Simulation summary

## BeCdSn₂As₄ [No. 82], Sn-on-Be antisite (Sn_Be)
r²SCAN+rVV10 with HSE06 band edges results
remark: further charges may be stable
(+2/+1) double donor level above the valence band: 0.81 eV
(+2/+1) double donor level below the conduction band: 0.02 eV
(+1/0) donor level above the valence band: 0.83 eV
donor ionization energy (+1/0): 0.01 eV

## triclinic WO3 [P-1], O vacancy, site 2i at 0.22 0.03 1.01
DD-RSH-CAM results
remark: further charges may be stable
(+2/+1) double donor level above the valence band: 3.81 eV
(+2/+1) double donor level below the conduction band: 0.04 eV
(+1/0) donor level above the valence band: 3.85 eV
donor ionization energy (+1/0): 0.00 eV

## ZnAl₂O₄ spinel, Zn vacancy (V_Zn)
HSE06 results
(-1/-2) double acceptor level above the valence band: 1.66 eV
(-1/-2) double acceptor level below the conduction band: 4.33 eV

## RbMoO3(IO3) [Pna21], interstitial H
HSE06 results
(+1/0) donor level above the valence band: 2.67 eV
donor ionization energy (+1/0): 1.09 eV

## CaTa₂O(P₄O₁₃)(P₂O₇) [No. 12], Ta-on-Ca antisite (Ta_Ca)
DD-RSH-CAM results
remark: further charges may be stable
(+3/+2) triple donor level above the valence band: 4.53 eV
(+3/+2) triple donor level below the conduction band: 2.90 eV
(+2/+1) double donor level above the valence band: 6.01 eV
(+2/+1) double donor level below the conduction band: 1.42 eV

## alpha′-Ga₂S₃ [No. 9], H in an interstitial position (Hᵢ)
HSE06 results
(+1/-1) transition level above the valence band: 2.11 eV
(+1/-1) transition level below the conduction band: 0.83 eV

## alpha-Si₃N₄, C in an interstitial position (Cᵢ)
r²SCAN with HSE06 band edges results
(+2/+1) double donor level above the valence band: 1.58 eV
(+2/+1) double donor level below the conduction band: 4.55 eV
(+1/0) donor level above the valence band: 2.23 eV
donor ionization energy (+1/0): 3.91 eV
(0/-2) transition level above the valence band: 3.19 eV
(0/-2) transition level below the conduction band: 2.94 eV

## pyrochlore In₂Ge₂O₇, Cl replacing O (Cl_O), 48f site at (0.42, 0.12, 0.12)
HSE06 results
remark: further charges may be stable
(+1/0) donor level above the valence band: 3.09 eV
donor ionization energy (+1/0): 0.00 eV

## Sr₂Bi₂O₇ [No. 74], interstitial Sr (Srᵢ)
r²SCAN with HSE06 band edges results
remark: further charges may be stable
(+2/+1) double donor level above the valence band: 1.62 eV
(+2/+1) double donor level below the conduction band: 0.05 eV
donor ionization energy (+1/0): 0.01 eV

## ZrSiO4 [I41/amd], vacancy of O next to interstitial H
r²SCAN results
(-1/-2) double acceptor level above the valence band: 4.74 eV
(-2/-3) triple acceptor level above the valence band: 5.33 eV

## C6H5K2NaO7 [P-1], S on O's site, site 2i at 0.41 0.09 0.2
r²SCAN+rVV10 with HSE06 band edges results
remark: further charges may be stable
(+2/+1) double donor level above the valence band: 0.22 eV
(+2/+1) double donor level below the conduction band: 6.02 eV
(+1/0) donor level above the valence band: 1.04 eV
donor ionization energy (+1/0): 5.20 eV

## SrZn2O3 [Immm], F on O's site, site 2c at 0.5 0.5 0
HSE06 results
(+1/0) donor level above the valence band: 2.97 eV
donor ionization energy (+1/0): 0.01 eV

## T2-MgAl₂C₂, Mg-on-Al antisite (Mg_Al)
DD-RSH-CAM results
remark: further charges may be stable
acceptor ionization energy (0/-1): 0.15 eV
(0/-1) acceptor level below the conduction band: 2.48 eV

## bixbyite Y₂O₃, defect pair of Ca replacing Y and Si replacing Y (Ca_Y–Si_Y)
PBE0 results
remark: the host may rearrange around Ca_Y–Si_Y(+2)
(+2/+1) double donor level above the valence band: 1.06 eV

## AgIn₅Se₈ [No. 111], Sr replacing Ag (Sr_Ag)
HSE06 results
(+1/0) donor level above the valence band: 1.17 eV
donor ionization energy (+1/0): 0.02 eV

## TiGeO4 [P21/c], Cl on O's site, site 4e at 0.35 0.7 0.66
r²SCAN with HSE06 band edges results
remark: further charges may be stable
(+1/0) donor level above the valence band: 3.13 eV
donor ionization energy (+1/0): 0.09 eV

## Na3As-type Li₃P, P vacancy (V_P)
DD-RSH-CAM results
remark: further charges may be stable
(+2/+1) double donor level above the valence band: 0.59 eV
(+2/+1) double donor level below the conduction band: 1.10 eV
(+1/0) donor level above the valence band: 1.65 eV
donor ionization energy (+1/0): 0.04 eV

## CdSiP₂ [No. 122], As replacing Si (As_Si)
HSE06 results
(+1/0) donor level above the valence band: 1.57 eV
donor ionization energy (+1/0): 0.44 eV
acceptor ionization energy (0/-1): 1.88 eV
(0/-1) acceptor level below the conduction band: 0.13 eV

## AcCl₃ [No. 176], O replacing Cl (O_Cl)
DD-RSH-CAM results
(+2/+1) double donor level above the valence band: 0.99 eV
(+2/+1) double donor level below the conduction band: 6.96 eV
(+1/0) donor level above the valence band: 2.41 eV
donor ionization energy (+1/0): 5.55 eV
acceptor ionization energy (0/-1): 3.11 eV
(0/-1) acceptor level below the conduction band: 4.85 eV

## Zn2MoO4(TeO3) [P21], Te on Mo's site
r²SCAN with HSE06 band edges results
remark: further charges may be stable
(0/-2) transition level above the valence band: 3.02 eV
(0/-2) transition level below the conduction band: 1.77 eV

## ordered AlAs₀.₅P₀.₅ [No. 115], Ni replacing Al (Ni_Al)
HSE06 results
acceptor ionization energy (0/-1): 0.63 eV
(0/-1) acceptor level below the conduction band: 1.29 eV

## In₃PO₄ [No. 173], H in an interstitial position (Hᵢ)
r²SCAN with HSE06 band edges results
(+1/-1) transition level above the valence band: 0.52 eV
(+1/-1) transition level below the conduction band: 0.66 eV

## Rb₂Te₃ [No. 62], F replacing Te (F_Te), on the 4c site with fractional coordinates (0.24, 0.25, 0.78)
HSE06 results
(+1/0) donor level above the valence band: 0.50 eV
donor ionization energy (+1/0): 0.88 eV
acceptor ionization energy (0/-1): 0.65 eV
(0/-1) acceptor level below the conduction band: 0.73 eV

## Zn₃BeSe₄ [No. 215], Al replacing Be (Al_Be)
HSE06 results
(+1/0) donor level above the valence band: 2.96 eV
donor ionization energy (+1/0): 0.03 eV